When a freestanding 0.75-nm-thick (110)-oriented thin film of cubic CoSi2 (Fm-3m) (4-atomic-layer slab, ordered N adsorption on the top side at a coverage of 5 × 10¹⁴ atoms/cm²) is calculated with r2SCAN (remark: not checked against measurements), the adsorption energy per N atom relative to ½ N2 (negative = bound, no ZPE) is -0.06 eV.